Calculated properties

the gas-phase protolysis of Si(CH3)3(N(CH3)2) by HBr to SiBr(CH3)3 + HN(CH3)2 was studied in transition-state theory with Eckart tunneling on r²SCAN-D4//ωB97X-D3(BJ) (remark: the same calculation in ωB97M-V missed its lab check on rates; overstated, as the saddle lies below the reactants), where its log10 of the rate constant in cm³ molecule⁻¹ s⁻¹ (100 °C, high-pressure limit) equals -15.5, its log10 of the rate constant in cm³ molecule⁻¹ s⁻¹ (200 °C, high-pressure limit) equals -15.2, its log10 of the rate constant in cm³ molecule⁻¹ s⁻¹ (300 °C, high-pressure limit) equals -15.1 and its log10 of the rate constant in cm³ molecule⁻¹ s⁻¹ (400 °C, high-pressure limit) equals -14.9. the protonolysis reaction AlCl2F(g) + HCl(g) → AlCl3(g) + HF(g) was studied in transition-state theory with Eckart tunneling on ωB97M-V//ωB97X-D3(BJ) (remark: this method missed its lab check on rates; overstated, as the saddle lies below the reactants), where its log10 of the rate constant in cm³ molecule⁻¹ s⁻¹ (100 °C, high-pressure limit) equals -13.4, its log10 of the rate constant in cm³ molecule⁻¹ s⁻¹ (200 °C, high-pressure limit) equals -12.7, its log10 of the rate constant in cm³ molecule⁻¹ s⁻¹ (300 °C, high-pressure limit) equals -12.4 and its log10 of the rate constant in cm³ molecule⁻¹ s⁻¹ (400 °C, high-pressure limit) equals -12.4. the gas-phase formation of Sn(C2H5)Cl and Al(C2H5)2Cl from SnCl2 and Al(C2H5)3 via ligand exchange was studied in transition-state theory with Eckart tunneling on PW6B95-D3(BJ)//ωB97X-D3(BJ) (remark: not checked against measurements; in ωB97M-V at 300 °C it's limited by collisions, so only an upper bound; overstated, as the saddle lies below the reactants), where its log10 of the rate constant in cm³ molecule⁻¹ s⁻¹ (100 °C, high-pressure limit) equals -9.6, its log10 of the rate constant in cm³ molecule⁻¹ s⁻¹ (200 °C, high-pressure limit) equals -9.6, its log10 of the rate constant in cm³ molecule⁻¹ s⁻¹ (300 °C, high-pressure limit) equals -9.9 and its log10 of the rate constant in cm³ molecule⁻¹ s⁻¹ (400 °C, high-pressure limit) equals -10.5. the gas-phase formation of Si(CH3)3(OCH3) and Al(CH3O)(CH3)2 from Si(CH3)2(OCH3)2 and Al(CH3)3 via ligand exchange was studied in transition-state theory with Eckart tunneling on PBE0-D3(BJ)//ωB97X-D3(BJ) (remark: not checked against measurements), where its log10 of the rate constant in cm³ molecule⁻¹ s⁻¹ (100 °C, high-pressure limit) equals -22.4, its log10 of the rate constant in cm³ molecule⁻¹ s⁻¹ (200 °C, high-pressure limit) equals -21.1, its log10 of the rate constant in cm³ molecule⁻¹ s⁻¹ (300 °C, high-pressure limit) equals -20.3 and its log10 of the rate constant in cm³ molecule⁻¹ s⁻¹ (400 °C, high-pressure limit) equals -19.6.